r2SCAN+rVV10 predicts that the band of the bend of CH bonded to two C and Ir (the 2nd highest in wavenumber of 8 such; 2 modes per cell) at the reacting site after the step O-H* + Ir(EtCp)(cod) → O-Ir(cod)* + EtCpH (cod = 1,5-cyclooctadiene) on α-cristobalite SiO2(101) with a single-silanol density of 4.9 nm⁻² (cell area 1.6 nm²) (remark: such values missed their lab check in r2SCAN+rVV10; the product may have lower forms) has a mean harmonic wavenumber weighted by IR intensity of 1380 1/cm.